Computed values

compound  symmetry  method  orbital magnetic moment of the most magnetic atom (r2SCAN) [μB]
K2MnCl6 (potassium hexachloromanganate(IV))  No. 225  r2SCAN with spin-orbit coupling in second variation  0.000
CrOCl (chromium(III) oxychloride)  No. 59  r2SCAN with spin-orbit coupling in second variation  -0.022
cubic double perovskite Sr2MnTeO6  -  r2SCAN with spin-orbit coupling in second variation  0.000
TaFe2  P63/mmc  r2SCAN with spin-orbit coupling in second variation  0.074
FeIr3  Cmmm  r2SCAN with spin-orbit coupling in second variation  0.061
double perovskite barium manganese tungstate  -  r2SCAN with spin-orbit coupling in second variation  0.009
Rb2CuCrCl6  P-3m1  r2SCAN with spin-orbit coupling in second variation  -0.025
OsSBr7  No. 1  r2SCAN with spin-orbit coupling in second variation  0.045
ThMnSi (thorium manganese silicide)  No. 129  r2SCAN with spin-orbit coupling in second variation  -0.018
TlFeF4  P4/mmm  r2SCAN with spin-orbit coupling in second variation  0.009
Rb2KCrF6  Fm-3m  r2SCAN with spin-orbit coupling in second variation  -0.025
Ta-Mn-Fe compound Ta2MnFe3  No. 194  r2SCAN with spin-orbit coupling in second variation  -0.014
TaMnSi (tantalum manganese silicide)  No. 62  r2SCAN with spin-orbit coupling in second variation  0.065
VPoCl6  P-31m  r2SCAN with spin-orbit coupling in second variation  -0.010
K2AuCrF6 (potassium gold chromium fluoride)  No. 139  r2SCAN with spin-orbit coupling in second variation  -0.032
Ruddlesden-Popper Sr3Fe2O6  -  r2SCAN with spin-orbit coupling in second variation  0.015
Cs2KCrF6 (cesium potassium chromium fluoride)  No. 225  r2SCAN with spin-orbit coupling in second variation  -0.025
MnFeAs (manganese iron arsenide)  No. 189  r2SCAN with spin-orbit coupling in second variation  0.015
K3Mn2OsH9 (potassium manganese osmium hydride)  No. 166  r2SCAN with spin-orbit coupling in second variation  0.028
Cs2KCrCl6 (cesium potassium chromium chloride)  No. 225  r2SCAN with spin-orbit coupling in second variation  -0.019
HfMnSi (hafnium manganese silicide)  No. 62  r2SCAN with spin-orbit coupling in second variation  0.009